DFT results

HfTaSe4 (No. 12) by r2SCAN+rVV10, from the Fermi surface => average plasma frequency 3.49 eV
Bi4SeS2 (No. 166) by r2SCAN+rVV10, from the Fermi surface => average plasma frequency 1.33 eV
ZrTi2Sb (No. 63) by r2SCAN, from the Fermi surface => average plasma frequency 3.11 eV
ZrTe5 (No. 63) by r2SCAN, from the Fermi surface => average plasma frequency 0.70 eV
MnPd4Au4 (I4/mmm) by r2SCAN, from the Fermi surface => average plasma frequency 6.34 eV
Pd3Se4 (No. 12) by r2SCAN, from the Fermi surface => average plasma frequency 2.60 eV
ScMo (No. 221) by r2SCAN, from the Fermi surface => average plasma frequency 5.93 eV
Sc5Ir4Si10 (P4/mbm) by r2SCAN, from the Fermi surface => average plasma frequency 2.83 eV
In3Se2 (No. 166) by r2SCAN+rVV10, from the Fermi surface => average plasma frequency 3.77 eV
NbV2B4 (No. 71) by r2SCAN, from the Fermi surface => average plasma frequency 4.86 eV
LiMgIn (No. 194) by r2SCAN+rVV10, from the Fermi surface => average plasma frequency 5.29 eV
Pt2Te3 (No. 166) by r2SCAN, from the Fermi surface => average plasma frequency 3.69 eV
CaAg2Ga (No. 62) by r2SCAN, from the Fermi surface => average plasma frequency 2.87 eV
NiIrB (No. 43) by r2SCAN, from the Fermi surface => average plasma frequency 2.85 eV
SrAu5Zn (No. 119) by r2SCAN, from the Fermi surface => average plasma frequency 4.77 eV
LaHf3N4 (No. 194) by r2SCAN, from the Fermi surface => average plasma frequency 5.10 eV
Sr2Zn3Ge (No. 8) by r2SCAN, from the Fermi surface => average plasma frequency 3.35 eV
Ba3Sn2 (No. 139) by r2SCAN+rVV10, from the Fermi surface => average plasma frequency 3.50 eV
Au4In3Sn (No. 25) by r2SCAN+rVV10, from the Fermi surface => average plasma frequency 6.82 eV
TiAl3 (No. 139) by r2SCAN, from the Fermi surface => average plasma frequency 3.34 eV
MgPdAl (No. 62) by r2SCAN+rVV10, from the Fermi surface => average plasma frequency 5.59 eV
Ag2Au3 (No. 83) by r2SCAN+rVV10, from the Fermi surface => average plasma frequency 7.79 eV
Pt2AsSe (No. 187) by r2SCAN+rVV10, from the Fermi surface => average plasma frequency 6.50 eV
Y2Pd7Al12 (P-6) by r2SCAN, from the Fermi surface => average plasma frequency 3.46 eV
MgRh2 (P63/mmc) by r2SCAN+rVV10, from the Fermi surface => average plasma frequency 4.83 eV
Hf3Ge2 (No. 127) by r2SCAN, from the Fermi surface => average plasma frequency 3.45 eV
Ta3Pd2 (No. 139) by r2SCAN+rVV10, from the Fermi surface => average plasma frequency 4.86 eV
ordered Sr0.5Ca0.5Al2 (No. 216) by r2SCAN, from the Fermi surface => average plasma frequency 5.62 eV
Cs3Te2Se2 (No. 2) by r2SCAN+rVV10, from the Fermi surface => average plasma frequency 2.15 eV
ZrGeSi (No. 63) by r2SCAN, from the Fermi surface => average plasma frequency 3.75 eV
D019 Ti3Ga by r2SCAN, from the Fermi surface => average plasma frequency 2.43 eV
Th2Se3 (No. 62) by r2SCAN+rVV10, from the Fermi surface => average plasma frequency 1.61 eV